We ran r2SCAN on monoclinic cesium aluminum oxide Cs3AlO3 (P21/c) and found that its magnetic moment is 0.0 μB/atom.

We ran r2SCAN on tetragonal tantalum cobalt silicide Ta4CoSi (P4/mcc) and found that its magnetic moment is 0.0 μB/atom.

When monoclinic yttrium zirconium nitride YZr5N6 (C2/m) is calculated with r2SCAN, the magnetic moment is 0.0 μB/atom.

When rhombohedral Ga-Al compound Ga4Al5 (R-3m) is calculated with r2SCAN, the magnetic moment is 0.0 μB/atom.

When monoclinic indium gallium selenide InGaSe3 (Cm) is calculated with r2SCAN+rVV10, the magnetic moment is 0.0 μB/atom.

We ran r2SCAN on Be2TeS (I-42d) and found that its magnetic moment is 0.0 μB/atom.

We ran r2SCAN on orthorhombic thallium aluminum oxide TlAlO3 (Pnma) and found that its magnetic moment is 0.0 μB/atom.

We ran r2SCAN on hexagonal zirconium aluminum carbide Zr3AlC3 (P63/mmc) and found that its magnetic moment is 0.0 μB/atom.

We ran r2SCAN on La3Ti2Ge4N11 (Pc) and found that its magnetic moment is 0.0 μB/atom.

When orthorhombic rhenium nitride ReN3 (Pmmn) is calculated with r2SCAN, the magnetic moment is 0.0 μB/atom.

When tetragonal SnCd2SiAs4 (I-4) is calculated with HSE06+D3, the magnetic moment is 0.0 μB/atom.

We ran r2SCAN+U on ZnNiAl4O8 (F-43m) and found that its magnetic moment is 0.0 μB/atom.

We ran r2SCAN+rVV10 on orthorhombic lithium magnesium copper germanide LiMg4Cu4Ge4 (Pmm2) and found that its magnetic moment is 0.0 μB/atom.

When monoclinic AlLu5TeO12 (C2) is calculated with HSE06, the magnetic moment is 0.0 μB/atom.

When hexagonal titanium sulfide TiS2 (P63/mmc) is calculated with HSE06+D3, the magnetic moment is 0.0 μB/atom.

When KMoO3 (Pm-3m) is calculated with r2SCAN+rVV10 (remark: the magnetic order is undecided), the magnetic moment is 0.0 μB/atom.

When cubic Mg-Rh-Al compound Mg3Rh4Al (Im-3m) is calculated with PBEsol, the magnetic moment is 0.0 μB/atom.

We ran r2SCAN+rVV10 on orthorhombic yttrium bismuth telluride Y6Bi5Te7 (Pccm) and found that its magnetic moment is 0.0 μB/atom.

We ran r2SCAN+rVV10 on Cd4SiAs4 (P21) and found that its magnetic moment is 0.0 μB/atom.

When Cu3Ta7O19 (P-1) is calculated with r2SCAN+U, the magnetic moment is 0.0 μB/atom.

We ran r2SCAN+rVV10 on orthorhombic zinc hafnium selenide ZnHf4Se8 (Pmma) and found that its magnetic moment is 0.0 μB/atom.

We ran r2SCAN+rVV10 on trigonal HgAsP3 (P3m1) and found that its magnetic moment is 0.0 μB/atom.

When monoclinic barium magnesium aluminum telluride BaMg7Al4Te14 (Cm) is calculated with r2SCANh, the magnetic moment is 0.0 μB/atom.

When trigonal Al2CS (P-3m1) is calculated with HSE06, the magnetic moment is 0.0 μB/atom.

We ran r2SCAN+rVV10 on CsSbAs (C2/m) and found that its magnetic moment is 0.0 μB/atom.

We ran HSEsol on rhombohedral sodium silver scandium sulfide NaAg3Sc4S8 (R-3m) and found that its magnetic moment is 0.0 μB/atom.

When monoclinic zirconium selenide Zr2Se3 (C2/m) is calculated with r2SCAN+rVV10, the magnetic moment is 0.0 μB/atom.

We ran r2SCAN on orthorhombic strontium indium oxide SrIn4O6 (Cmcm) and found that its magnetic moment is 0.0 μB/atom.

We ran r2SCAN on tetragonal Mg3K6H4F8 (I-4m2) and found that its magnetic moment is 0.0 μB/atom.

When wurtzite-derived Zn2PN3 is calculated with r2SCAN, the magnetic moment is 0.0 μB/atom.

When rhombohedral AlGdSiO (R-3m) is calculated with r2SCAN, the magnetic moment is 0.0 μB/atom.

We ran r2SCAN on tetragonal Ag3YOBr4 (P4/nmm) and found that its magnetic moment is 0.0 μB/atom.